Computed values

At the transition-state theory on optB88-vdW//r²SCAN+rVV10 (no better than guessing on published processes) level, the initial uptake of (cyclopentadienyl)indium after the inhibitor (dimethylamino)trimethylsilane (100 Pa; a full layer wherever it stays) on bare TiN(100) versus amorphous SiO2 with 4.1 OH per nm² (precursor at 10 Pa) (remark: r2SCAN+rVV10 missed its lab check on sticking probabilities; first steps on ideal surfaces, not a film's selectivity; one patch of a glass that a learned potential made; the limits are for a further step that takes 1 s or no time; the reference surface relaxed to a lower form; the slab has a lower form; this approach missed its lab check on selectivity; uptake on SiO2 may be too high; uptake on TiN(100) may be too low) shows a lower bound on log₁₀(r_TiN(100)/r_SiO2) at 150 °C of 10.6, a lower bound on log₁₀(r_TiN(100)/r_SiO2) at 250 °C of 6.1, an upper bound of the log10 uptake-rate ratio of TiN(100) to SiO2 at 150 °C of 13.7 and an upper bound of the log10 uptake-rate ratio of TiN(100) to SiO2 at 250 °C of 11.1.